{"compound": "PbSiP2", "space_group": "R3m", "system": "at 3 GPa", "method": "rev-vdW-DF2", "volume [Å³ per atom]": 24.1}